Formula; Symmetry; System; Functional; Remark; Result
In3Mg; Pm-3m; averaged over orientations, single crystal with fully diffuse surfaces; PBEsol + a Boltzmann size-effect model; "not checked against measurements; its bulk resistivity comes from a calculation that missed its lab check"; "electrical resistivity as a 5 nm thin film at 295 K 16.0 μΩ·cm; electrical resistivity as a 10 nm thin film at 295 K 11.9 μΩ·cm; electrical resistivity as a 20 nm thin film at 295 K 9.58 μΩ·cm; electrical resistivity as a 50 nm thin film at 295 K 8.21 μΩ·cm"
amorphous Ga-Zn oxide (Ga:Zn = 1:2); -; "O atom (bonded to 4 Zn; 3.24 Å from the defect) at an O vacancy (charge 0; the missing O was bonded to 1 Ga and 3 Zn; nearest metals Zn at 1.5 Å, Ga at 1.7 Å, Zn at 2.0 Å, Zn at 3.1 Å and Zn at 3.2 Å)"; LAK on r2SCAN geometries; "such values missed their lab check; a learned potential made the glass"; C_Q (e²qQ/h) of ¹⁷O 1.73 MHz
polar orthorhombic (Pca21) ZrO2 with Al on 6.25% of the cation sites, compensating vacancies on 1.56% of the O sites and uncompensated vacancies on 1.56% of the O sites; -; stress-free, one quasi-random Zr30Al2O62 cell, uniform polarization reversal with the polar and spacer layers swapping roles; LDA; "the same calculation in r2SCAN+rVV10 missed its lab check; real films switch at far lower fields"; "intrinsic Ec from the steepest slope of the path (forward) 9.4 MV/cm; backward intrinsic coercive field (maximum-slope estimate from the switching path) 4.0 MV/cm"
gas-phase dissociative ionization e⁻ + GaMe(PH3) → Ga(PH3) + CH3⁺ + 2 e⁻; -; -; CCSD(T)//ωB97X-D3(BJ); not checked against measurements; 0 K thermochemical limit for the reaction 12.41 eV
Si-Si bond oxidation by peracetic acid in water (Si cluster model SiHF2-SiH3); -; 3 further explicit waters, etchant at 1 mol/L, multistep oxidation; ωB97M-V/SMD//B3LYP-D4; this method missed its lab check; "electronic energy of the pre-reaction complex with respect to the separated reactants -28.0 kJ mol⁻¹; TS1 electronic energy relative to infinitely separated reactants (Si-O bond forming, H transferring) -18.2 kJ mol⁻¹; ΔEel(separated reactants → intermediate adduct) -29.4 kJ mol⁻¹; electronic energy of the second transition state relative to the separated reactants (2 Si-O bonds form, Si-Si breaks and O-O breaks) 4.3 kJ/mol; electronic energy of the product complex relative to the isolated reactants -594.8 kJ mol⁻¹"
Ge-site-doped SiGe (F-43m) with 2.2×10²⁰ Sb atoms per cm³ (0.926% of that sublattice); -; ordered alloy, periodic array of neutral dopants, at the undoped r2SCAN lattice, no spin-orbit coupling; LAK on r2SCAN geometries; not checked against measurements; Fermi level relative to the conduction band minimum of the undoped host at the same electron concentration with a jellium background 0.103 eV
amorphous multicomponent oxide with In, Ga and Zn cations in a mole ratio of 4:2:3; -; "O atom (bonded to 1 In and 2 Ga; 2.97 Å from the defect) at interstitial H (charge +1; as a hydroxyl; nearest metals Zn at 2.5 Å, Zn at 2.5 Å, In at 2.5 Å, Ga at 2.8 Å and Ga at 2.8 Å)"; LAK on r2SCAN geometries; "such values missed their lab check; a learned potential made the glass"; C_Q (e²qQ/h) of ¹⁷O 5.23 MHz
α-cristobalite SiO2(101) with 4.9 Q³ silanols/nm²; -; "F atom (in C2F3O2; bonded to C; one of 3 alike) of the adsorbed product of the step OH* + CF3COOH → O2CCF3* + H2O, coverage 0.61 per nm²"; PBEsol ΔSCF on r2SCAN+rVV10 geometries; "its lab check passed, but had no case like this; the product may have lower forms"; BE(F 1s) relative to E_vac of the surface prior to adsorption (single-line experimental calibration) 694.02 eV
adsorbed SiI3CH2CHCH2 on the Si-terminated (011) facet of PtSi (axes chosen so that b < a < c); -; -; r2SCAN+rVV10//rev-vdW-DF2; the same calculation in rev-vdW-DF2 missed its lab check; "chemisorption or physisorption energy (negative if bound) -2.38 eV; ΔEf [CH4(g)/SiH4(g)/HI(g)/H2(g) reference] -1.31 eV"
adsorbed HBr on clean MgO(100); -; coverage 0.71 per nm², intact; HSE06-D3//r2SCAN+rVV10; "not checked against measurements; at best metastable, as a reacted form is lower in r2SCAN+rVV10"; E_slab+ads − E_slab − E_ads,free -0.36 eV
splitting of surface-bound MoNCl into surface-bound MoCl and one nitrogen adatom on the (001) face of beta-Mo2N terminated by molybdenum and nitrogen; -; -; rev-vdW-DF2; this method puts whole depositions too far uphill; reaction energy at infinite separation of the adsorbed species 0.42 eV
reaction TaH2Cp2* → TaH2(Cp)* + (Cp)* on Si-terminated TaSi2(10-12); -; -; r2SCAN+rVV10//rev-vdW-DF2; "the same calculation in rev-vdW-DF2 missed its lab check; the barrier may be far too high, as the path may not begin at the reactant's lowest pose"; reaction barrier measured from the adsorbed reactant 1.41 eV
freestanding Hf0.5Zr0.5O2 membrane with (110) faces and 2 cation layers, derived from the tetragonal P42/nmc polymorph; -; indexed on a 3.6 × 3.6 × 5.2 Å cell, Hf and Zr in alternate planes, with 2 × (O replaced by 2 F) on each face per 26 Å² cell; HSE06 on r2SCAN+rVV10 geometries; "not checked against measurements; the film left that phase as it relaxed, and what it became depends on the search; the k-mesh can miss a band edge"; "ionization energy averaged over both surfaces 8.62 eV; electron affinity referenced to the mean vacuum level of the two surfaces 2.75 eV; calculated band gap Eg (counting any surface states) 5.88 eV"
the reaction cyclo[CH2CH2CH2CH2CHCH]* → cyclo[CH2CH2CH2CHCHCH]* + H* on Si-terminated tetragonal MoSi2(112); -; -; RPBE//rev-vdW-DF2; not checked against measurements; reaction energy at infinite separation of the adsorbed species -0.06 eV
O vacancy in a stack of amorphous HfO2 and amorphous SiO2 between TiN(001) electrodes with 1.7 more O per nm²; -; 4.5 Å from the electrode's outer plane at interface 1 (with the amorphous HfO2), in the amorphous HfO2, at a site bonded to 3 Hf, 8.6×10¹³ per cm²; HSE06; "one site in one model; only metastable here"; "ΔN_Bader of the electrode due to the defect (positive for electrons gained) 0.00; smallest Hf-Hf separation across the vacancy 3.38 angstrom"
m-HfO2 (space group P21/c) with substitutional Al at 12.5% and Ce at 6.25% of cation sites plus charge-compensating vacancies at 3.12% of O sites; -; stress-free, one quasi-random Hf26Al4Ce2O62 cell; PBEsol; not checked against measurements; ΔE relative to the polar Pca2_1 phase -53.8 meV per formula unit
Si(001)-(2×1)-H surface with SB steps (rebonded); -; "reaction Si2H6(g) + H* → Si2H5* + H2(g) (exchange with a surface group; the molecule's Si atom gives one of its own H atoms to the leaving group, and takes the surface's) at a surface Si atom that is rebonded to a step, 4.73 nm² cell"; ωB97M-V//r2SCAN+rVV10 with a CCSD(T) cluster correction; not checked against measurements; "barrier height referenced to the adsorbed state 2.37 eV; ΔETS with reactants at infinite separation as reference 1.86 eV; Eb,rev referenced to the adsorbed products 2.28 eV; overall kinetic barrier for reaction and desorption (largest cumulative climb between any state and a later one) 2.37 eV"
amorphous Al2O3 surface bearing 7.2 OH groups per nm²; -; "reaction O-[C3H9Si]* + MoCp2H2 → O-MoH(C5H5)2* + [C3H9Si]H (MoCp2H2 = bis(cyclopentadienyl)dihydridomolybdenum) at a full inhibitor layer of (dimethylamino)trimethylsilane (bound by SiMe3(NMe2) + H* → SiC3H9* + C2H7N; 2.7 per nm²), 1.11 nm² cell"; r2SCAN+rVV10; "not checked against measurements; from a constrained structure, not a true saddle; one patch of a glass that a learned potential made; the slab has a lower form"; "ΔE‡ relative to the separated reactants 2.82 eV; surface reaction barrier starting from the adsorbed state 3.46 eV"
gaseous bis(1-dimethylamino-2-methyl-2-propoxo)nickel (Ni(dmamp)2); -; "N atom (bonded to 3 C and Ni; one of 2 alike), isolated molecule"; RPBE ΔSCF on r2SCAN+rVV10 geometries; its lab check passed, but lacked some of these elements; "binding energy Eb of the nitrogen 1s level with respect to the vacuum level on a scale anchored to one measured peak 405.36 eV; EB(N 1s) − EB(N 1s of N bonded to 3 H in gas-phase NH3) -0.16 eV"
Si(OEt)4 adsorbed on bare Cu(111); -; coverage 0.67 per nm², intact; r2SCAN+rVV10; -; "surface deformation energy 0.06 eV; distortion energy of the adsorbate, E_dist,ads 0.22 eV; interaction energy (E_int) of the distorted fragments, adsorbate and surface -1.62 eV; nonlocal dispersion component of E_ads -0.85 eV"
dissociation of adsorbed Hf(CH3)2 into adsorbed Hf(CH2)(CH3) and H on the Hf/N-terminated HfN(100) surface; -; -; rev-vdW-DF2; "the program warned about an electronic state; the barrier may be too low, as DFT didn't follow the whole path"; "C-H bond length in the transition state (breaking bond) 1.57 angstrom; modulus of the imaginary harmonic frequency of the transition structure on a rigid slab 1165 cm^-1; q_Bader(ads) at the TS -0.39 e; ΔZPE‡ (forward) -0.13 eV"
gas-phase dissociation Mo(NMe2)3⁻ → Mo(NMe2)2 + NMe2⁻; -; -; ωB97M-V//ωB97X-D3(BJ); not checked against measurements; 0 K dissociation energy 2.92 eV
the gas-phase ion-pair formation e⁻ + Ir(allyl)(CO) → Ir(allyl)⁻ + CO⁺ + e⁻; -; -; r2SCAN-D4//ωB97X-D3(BJ); not checked against measurements; 0 K thermochemical limit for the reaction 15.92 eV
monoclinic Ga2O3; -; As atom occupying an O lattice site, threefold (two tetrahedral Ga neighbors) O site, charge +1, no free-carrier scattering, 1e20 defects/cm³, 300 K, relaxation-time approximation; HSE06 (partly with r2SCAN force constants) + T-matrix and Boltzmann transport; "the same calculation in r2SCAN missed its lab check on dopants that give free carriers; the defect's scattering is probably a little low"; "ν at 50% cumulative κL 2.0 THz; phonon mean free path at 50% cumulative thermal conductivity 71 nm"